Simulation summary

Task: estimate the HSE06 hybrid DFT result for H at an interstitial site near the interface between (001)-oriented bixbyite In$_{2}$O$_{3}$ and an amorphous Al$_{2}$O$_{3}$ overlayer (7.3 Å deep on the bixbyite In$_{2}$O$_{3}$ side of interface 1, +1 charge state bonded to 1 O, -1 charge state bonded to 2 In) (remark: one site in one model; one charge is only metastable; its depth differs with its charge; this method missed its lab check; includes rebonding).
Answer: relaxation energy after the vertical transition from charge 0 to +1 4.99 eV and mass-weighted structural difference between the equilibrium geometries in charge states +1 and 0 7.4 amu^½ Å